[PET-OMat-S (machine-learned potential)] Mo6Ta [R-3m, no. 166]: elastic stiffness coefficient c44 = 119.0 GPa, Hill-averaged Poisson ratio = 0.312, longitudinal sound speed in the polycrystalline material = 5.843 km s⁻¹, transverse acoustic velocity vT in polycrystalline form = 3.056 km s⁻¹, θD^el = 403.1 K
[hybrid DFT (HSE06)] PtPdH6 [R-3, no. 148], (10-10) biaxial strain, ε = -0.8%: lowest zone-center optical phonon frequency (negative if imaginary) = 145.9 cm⁻¹
[DFT-PBEsol] Au4SrP2 [R-3m, no. 166]: DOS near EF (about ±0.2 eV) = 0.223 states/eV per atom, GH = 16.32 GPa, Young's modulus (Voigt–Reuss–Hill average) = 46.15 GPa, elastic stiffness coefficient c11 = 140.2 GPa, elastic stiffness coefficient c12 = 109.2 GPa, elastic stiffness coefficient c13 = 56.90 GPa
[hybrid DFT (HSE06)] In2O3 [Pnnm, no. 58]: calculated bandgap energy = 2.36 eV; vs experiment: In2O3 (Ia-3): band gap = 2.6 eV (298 K, indirect)
[r²SCAN+D3(BJ)-ATM+SOC] Ga3InP3Sb [P3m1, no. 156], (11-20) biaxial strain, ε = -0.8%: strain-induced change in total energy = 1.432 meV/atom, mean biaxial stress (tension positive) = -1.230 GPa
[hybrid DFT (HSE06)] Na2TlNbO4 [I-42m]: calculated bandgap energy = 4.57 eV
[DFT (r2SCAN)] Rh3V2 [Immm, no. 71], at a pressure of 4 GPa: lattice parameter a = 2.713 angstrom, unit-cell parameter b = 3.545 angstrom, c = 13.86 angstrom, volumetric mass density = 10.23 g/cm3, average nearest-neighbour interatomic distance = 2.569 angstrom, shortest bond length from V to its first coordination sphere = 2.545 angstrom
[HISS+SOC] HfNbC [R3m]: V/N = 15.0 Å³ per atom
[PBEsol+D3(BJ)] Ga2In2Te5S [Cm, no. 8] (remark: doubtful: it includes the strain energy of another functional's geometry): alloy formation enthalpy from the Cmc21 parent compounds InGaS3 and InGaTe3 = 35.78 meV/atom
[DFT-PBEsol] Ba2SH2 [I4/mmm]: θD^el = 234.6 K
[DFT (r2SCAN)] CoAsS [Pmn21, no. 31], sheared by +1.2% between the [010] and [001] axes (remark: without LO-TO splitting): highest phonon wavenumber at q = 0 (without LO–TO splitting) = 391 cm⁻¹
[DFT-PBEsol] CdNa2Te2 [P3m1, no. 156]: effective mass of electrons = 0.08 m_0
[hybrid DFT (HSE06)] Zn3AuCa2 [R-3m, no. 166]: calculated bandgap energy = 0.00 eV
[DFT (LDA)] CuYP2 [I-4m2, no. 119] (remark: doubtful): average Fermi velocity = 4.659 10⁵ m/s
[DFT (r2SCAN)] MgPbSnSe3 [P3m1]: calculated smallest direct gap = 0.572 eV
[DFT (r2SCAN)] CrMn2Ru [Fm-3m]: V/N = 14.3 Å³ per atom